Calculations on a Sn substitutional paired with Na in an interstitial position in Si (charge +1, atom: Sn with 4 Si at 2.52 to 2.62 Å and 1 Na at 2.83 Å, part of the defect) with r²SCAN ΔSCF (remark: such values missed their lab check, which had only other elements; one k-point can split like atoms by about 0.3 eV) yield a Sn 3d core-level binding energy shift relative to substitutional Sn on the Si site in charge state 0 of 0.39 eV, an initial-state component of the Sn 3d XPS chemical shift, referenced to tin substituting for silicon in the 0 charge state of 0.41 eV and a final-state screening term in ΔEB(Sn 3d) relative to Sn_Si(q = 0) of -0.02 eV. With PBEsol, we obtain for the band of the C-C stretch of CH bonded to two C and Hf (2 modes per cell) at the reacting site after the step O-H* + HfCp(NMe2)3 → O-Hf(C5H5)(NMe2)2* + HNMe2 on α-cristobalite SiO2(101) with a single-silanol density of 4.9 nm⁻² (A_cell = 1.6 nm²) (remark: not checked against measurements; the product may have lower forms) an IR band intensity per simulation cell (electric field along the surface normal) of 0.2 km/mol. Calculations on the acid hydrolysis of the Si-N bond in the silicon oxynitride cluster model Si(NHSiH3)(OSiH3)(OH)-NHSiH3 by aqueous H3O⁺ (microsolvated by 3 extra waters, 1 mol/L etchant, associative route) with r²SCAN-D4/SMD//B3LYP-D4 (remark: this method missed its lab check; the change with temperature is unreliable; ωB97M-V's Si-N barriers are far below those from measured etch rates) yield a decadic logarithm of the Eyring–Polanyi rate per bond in s⁻¹ at 80 °C with etchant at 1 mol dm⁻³ of 3.8 and a decadic logarithm of the Eyring–Polanyi rate per bond in s⁻¹ at 160 °C with etchant at 1 mol dm⁻³ of 3.7. Calculations on aniline adsorbed on amorphous Si3N4 with 4.3 F and 4.3 NH per nm² (1.16 nm² cell, gas at 10 Pa) with transition-state theory on r²SCAN+rVV10 (remark: not checked against measurements; one patch of a glass that a learned potential made; the slab has a lower form) yield a common logarithm of the fraction of sites occupied by the intact molecule at equilibrium at 250 °C, disregarding reactions of -6.4. Calculations on one Mo adatom on strained W(110) (εxx = εyy = +1.5%) with transition-state theory on r²SCAN+rVV10 (remark: not checked against measurements) yield a single-path hopping rate in the most favourable direction at 25 °C of 0.016 s⁻¹, a single-path hopping rate in the most favourable direction at 100 °C of 11 s⁻¹, a single-path hopping rate in the most favourable direction at 250 °C of 18000 s⁻¹ and a single-path hopping rate in the most favourable direction at 400 °C of 1.1e+06 s⁻¹. With r2SCAN, we obtain for an O atom (bonded to 2 Ga and 1 Zn; 3.45 Å from the defect) at an O vacancy (charge +2; the missing O was bonded to 2 In and 1 Ga; nearest metals In at 2.4 Å, In at 2.5 Å, Ga at 2.9 Å, Ga at 3.0 Å and Zn at 3.1 Å) in low-density non-crystalline InGaZnO4 (mass density 5.53 g/cm³) (remark: not checked against measurements; a learned potential made the glass; without the cell's charged background, about 0.2 eV higher per unit of positive charge; with the core hole its sign may differ) a ΔEB(O 1s, initial state) with respect to the pristine-film O average of -0.27 eV and an initial-state ΔBE(O 1s) vs. the same atom without the defect of 0.22 eV. With r²SCAN+rVV10, we obtain for HfO2 in the polar orthorhombic Pca2_1 phase ((001) film, -3% biaxial strain, single domain, axis 1 = long axis, axis 3 ∥ P (fluorite reference)) (remark: not checked against measurements) an effective piezoelectric coefficient d33,f of a clamped film along the film normal of -1.11 pm/V. Calculations on the reaction 1/2 [RhCl(CO)2]2(g) + 4 SiH2Cl2(g) → RhSi(s) + 3 SiHCl3(g) + 2 CO(g) + 5/2 H2(g) with ωB97M(2) with measured sublimation enthalpies and rev-vdW-DF2's formation energy of the solid (remark: the same calculation in ωB97M-V missed its lab check) yield an enthalpy change of the reaction at 298 K of -1.60 eV. Calculations on the aqueous equilibrium [Pb(H2O)6]²⁺ + H2PO4⁻ ⇌ [Pb(H2PO4)(H2O)4]⁺ + 2 H2O (ligand, in any protonation state: phosphate) with PBE0-D3(BJ)/SMD//B3LYP-D4 with no outer waters (remark: the same calculation in ωB97M-V/SMD missed its lab check; the method's mean absolute error on like measurements is 8.8 log units) yield a log10 of the stability constant at 25 °C of 6.4. Calculations on the gas-phase dissociation GaH(OEt)⁺ → Ga(OEt) + H⁺ with ωB97M-V//ωB97X-D3(BJ) (remark: not checked against measurements) yield a ΔE_diss(0 K) of 7.58 eV. With r2SCAN, we obtain for an O atom (bonded to 1 In, 2 Ga and 1 Zn; 2.62 Å from the defect) at an O vacancy holding two H (charge 0; as two H on metals; the missing O was bonded to 1 In, 2 Ga and 1 Zn; nearest metals Ga at 1.8 Å, Ga at 2.1 Å, In at 2.1 Å, Zn at 2.6 Å and Zn at 3.6 Å) in amorphous In-Ga-Zn-O (In:Ga:Zn = 1:2:1) (remark: not checked against measurements; a learned potential made the glass; with the core hole its sign may differ) a ΔEB(O 1s, initial state) with respect to the pristine-film O average of 0.28 eV and an initial-state ΔBE(O 1s) vs. the same atom without the defect of -0.15 eV. Calculations on Cu in an interstitial position in Ta (space group P42/mnm) with RPBE on r²SCAN geometries (remark: not checked against measurements) yield a heat of solution of Cu from bulk copper of 2.46 eV. With CCSD(T)//ωB97X-D3(BJ), we obtain for the dissociation of CBrI2 into CI2 and Br in the gas phase (remark: not checked against measurements) a BDE(0 K) of 2.36 eV. Calculations on Mo(CO)6 adsorbed on a full inhibitor layer of trichloro(propyl)silane (bound by Si(nPr)Cl3 + H* → SiC3H7Cl2* + HCl; 2.7 per nm²), less one molecule per cell, on amorphous Al2O3 with 7.2 OH per nm² (1.11 nm² cell, gas at 10 Pa) with transition-state theory on HSE06-D3(BJ)//r²SCAN+rVV10 (remark: not checked against measurements; one patch of a glass that a learned potential made; the slab has a lower form; with estimated vibrations) yield a common logarithm of the fraction of sites occupied by the intact molecule at equilibrium at 250 °C, disregarding reactions of -4.5. Calculations on gaseous WClBr3⁺ (cation of: tribromochlorotungsten) with ωB97M-V//ωB97X-D3(BJ) yield a ground state multiplicity M of 2. With harmonic transition-state theory on r²SCAN+rVV10//rev-vdW-DF2, we obtain for the reaction SiH3SiH2SiH2* → SiH2SiH2* + SiH3* on Ru/Si-terminated CsCl-type RuSi(110) (remark: the same calculation in rev-vdW-DF2 missed its lab check on barriers; a bond is so stretched that an adsorbate may be little more than its pieces; the saddle has no imaginary mode on a rigid slab; an earlier saddle may be higher; further bonds break past the saddle) a 300 °C reverse rate constant per site at unit coverages, log10(k/s⁻¹) of 4.1. Calculations on the reaction H2* → 2 H* on Ru(0001) precovered with 1.9 PhEt per nm² (1.59 nm² cell, PhEt: ethylbenzene) with optB88-vdW//rev-vdW-DF2 (remark: not checked against measurements; an adsorbed state may be short-lived) yield a reaction energy for separately adsorbed reactants and products of -0.73 eV. Calculations on Mg-substituted m-phase ZrO2 (P21/c) with a Mg cation fraction of 9.38% and a compensating O-vacancy fraction of 4.69% (0 GPa, Zr29Mg3O61 quasirandom supercell, single configuration) with PBEsol (remark: not checked against measurements) yield a shortest axis of the pseudocubic unit cell of 5.141 Å, a second-longest pseudocubic lattice parameter of 5.173 Å and a longest pseudocubic lattice parameter of 5.290 Å. With HSE06, we obtain for a Ge substitutional on In paired with F in an interstitial position in cubic In2O3 (charge +1, spin 1/2, on the In site with 6 O at a mean 2.18 Å, about C1 symmetry, nucleus: In with 6 O at 2.10 to 2.37 Å, 2.37 Å from the atom with the most spin) (remark: a lower, rearranged state exists; the isotropic part lacks core polarization) an isotropic part of the ¹¹⁵In hyperfine interaction of -35.3 MHz and an anisotropic ¹¹⁵In hyperfine interaction constant b (A∥ = a + 2b) of -1.56 MHz. Calculations on a Si atom (bonded to 4 O at 1.62 to 1.63 Å; 5.8 Å into the amorphous SiO2 from the interface) in a stack of a-La2O3/a-SiO2 stack with HSE06 (remark: one small model of the interface) yield a ground-state intrinsic atomic orbital (IAO) charge on the silicon atom of 1.83 e. With r²SCAN+rVV10, we obtain for AlMe2(OiPr) adsorbed on bare NiSi(010), in the setting Pnma, whose b is the shortest axis (coverage 0.44 per nm², intact) (remark: the thin slab distorts; the surface is metastable, as it has a lower form; at best metastable, as a reacted form is lower in r2SCAN+rVV10) a shortest bond length between an Al atom of the adsorbate and an Ni atom of the surface of 2.40 Å, a shortest bond length between an C atom of the adsorbate and an Ni atom of the surface of 2.30 Å, a shortest bond length between an O atom of the adsorbate and an Si atom of the surface of 1.75 Å, a largest adsorption-induced change in Al-O bond length of 0.206 Å, a largest adsorption-induced change in Al-C bond length of 0.084 Å and a largest adsorption-induced change in C-O bond length of 0.060 Å. Calculations on single Sc atom on freestanding 1H-TaS2 monolayer with an S divacancy formed by removing the top and bottom S atoms of one column (as adsorbed, periodic sheet model with 46 atoms) with rev-vdW-DF2 yield a work function on the side with the atom of 5.16 eV. With ωB97M-V/SMD//B3LYP-D4, we obtain for the aqueous cleavage of the Si-Si bond of SiH3-SiH3 (a cluster model of silicon) by water (helped by ethylenediamine) (3 further explicit waters, etchant at 1 mol/L, associative path) (remark: this method missed its lab check; the change with temperature is unreliable) a maximum Gibbs energy rise from the reactants or any minimum to a later transition state at 80 °C of 80.0 kJ/mol and a decadic logarithm of the Eyring–Polanyi rate per bond in s⁻¹ at 80 °C with etchant at 1 mol dm⁻³ of 1.0. Calculations on a Ga-vacancy complex in Mo (in the lowest-energy configuration along its migration path) with RPBE (remark: the same calculation in PBEsol missed its lab check) yield an Ω_rel of -6.5 Å3. Calculations on the reaction 6 AlH3(N(CH3)3)(g) + 1/2 [ScCl3]2(g) → Al3Sc(s) + 3 AlCl(g) + 6 N(CH3)3(g) + 9 H2(g) with ωB97M(2) with measured sublimation enthalpies and rev-vdW-DF2's formation energy of the solid (remark: the same calculation in ωB97M-V missed its lab check) yield an enthalpy change of the reaction at 298 K of 5.42 eV. With HSE06 on r²SCAN geometries, we obtain for an O atom (bonded to 2 In and 1 Ga; 3.61 Å from the defect) at an O vacancy holding one H (charge -1; as H on metal; the missing O was bonded to 1 Ga and 2 Zn; nearest metals Zn at 2.0 Å, Zn at 2.0 Å, Ga at 2.1 Å, In at 2.6 Å and Ga at 3.3 Å) in amorphous In-Ga-Zn-O (In:Ga:Zn = 5:1:3) (remark: such values missed their lab check; a learned potential made the glass; metals trap two of the electrons, and in HSE06 such forms are almost never as stable as charge +1) a ¹⁷O quadrupole coupling constant (C_Q) of 4.25 MHz. With rev-vdW-DF2//r²SCAN+rVV10, we obtain for the etch step (*Si)SiCl3 + Cl(g) → *Si• + SiCl4(g) (Cl• breaking the last Si-Si back bond; once the site has reacted with 2 Cl2) on Si0.5Ge0.5(100)-(2×1) with its dimer atoms each bearing one Cl (A = 1.22 nm² per surface cell) (remark: r2SCAN+rVV10 missed its lab check on barriers; includes the strain of a crowded layer; one random arrangement of the alloy; other bonds change too; semilocal DFT tends to lower or remove radicals' barriers) a reverse activation energy from the adsorbed products of 4.20 eV. With rev-vdW-DF2, we obtain for a single copper adatom on a bare AlN(10-10) surface (not reacted with the substrate) (remark: the same calculation in r2SCAN+rVV10 missed its lab check) an E_bind vs. free atom (> 0 if bound) of 2.14 eV. Calculations on gaseous Co(MeCp)⁻ (quartet, anion of: (methylcyclopentadienyl)cobalt) with ωB97X-D3(BJ) yield a shortest center-to-ligand Co-C distance of 2.205 Å and a maximum centre-to-ligand Co–C distance of 2.215 Å. With B3LYP-D4/C-PCM, we obtain for the first intermediate in the aqueous cleavage of the Si-O bond of Si(OSi(OH)3)2F-OSi(OH)3 (a cluster model of SiO2) by water (3 further explicit waters, in pure water, associative path; at this point: adduct) a Si–O_LG distance (LG: leaving group) of 1.685 Å. Calculations on the aqueous cleavage of the Zn-O bond of Zn(OH)(H2O)2-OZn(OH)(H2O)2 (a cluster model of an oxide of In, Ga, Zn or Sn, such as IGZO or ITO) by Cl⁻ (3 further explicit waters, etchant at 1 mol/L, a path on which the metal first binds the new group) with B3LYP-D4/C-PCM (remark: this method missed its lab check; the metal has fewer neighbors than in many solids, so may react far more easily than its film; the metal may hold too few waters; ωB97M-V's barriers on metals are below measured ones; forms with a further bridge, which can be much lower, were left out) yield a free-energy increase ΔG at 25 °C between the two states identified by ωB97M-V as setting the barrier of 44.9 kJ/mol. With r²SCAN on HSE06 geometries, we obtain for a vacancy of Si next to interstitial H in 4H-SiC (space group P63mc) (4H polytype, charge -2, spin 1/2, on the quasi-cubic site of Si, about C1 symmetry, nucleus: Si with 4 C at 1.84 to 1.90 Å, 1.84 Å from the atom with the most spin) a net unpaired spin inside the atomic Voronoi polyhedron of 0.011 electrons.